Calculated properties

ordered Zr0.5Ti0.5NH in P4mm by DFT-PBEsol → wavenumber of the lowest-lying optical phonon at the Brillouin zone centre (negative if imaginary) -319.5 cm⁻¹
ZrSiSe4 in I41/amd by DFT-PBEsol → wavenumber of the lowest-lying optical phonon at the Brillouin zone centre (negative if imaginary) -43.18 cm⁻¹